First-principles data

| Formula | Case | Method | Remark | σ_peak (O K-edge absorption, 1st of 3 peaks) [Mb] | O K-edge absorption cross section at the 2nd of 3 peaks [Mb] | O K-edge XANES peak cross-section (peak 3 of 3) [Mb] |
|---|---|---|---|---|---|---|
| low-density amorphous InGaZnO4 (4.75 g/cm³) | O atom (neighbours Ga at 1.80 Å (which has 3 O), Ga at 1.86 Å (4 O), Zn at 2.01 Å (4 O); 2.18 Å from the defect) at an O vacancy (charge +2; the missing O was bonded to 1 In, 1 Ga and 1 Zn; nearest metals Zn at 1.9 Å, In at 2.2 Å, Ga at 2.5 Å, Ga at 3.2 Å and Ga at 3.3 Å), 1 eV broadening, energies calibrated against the measured ZnO peak | r2SCAN with half a core hole | not checked against measurements; a learned potential made the glass | 1.14 | 1.05 | 0.95 |